Calculated properties

LAK on r²SCAN geometries predicts that a Zn atom (bonded to 4 O at 1.93 to 2.17 Å) in a-InGaZnO4 (low density, 4.75 g/cc) (quenched structure 1, no defects) (remark: such values missed their lab check; a learned potential made the glass) has a quadrupole coupling C_Q of ⁶⁷Zn of 48.9 MHz.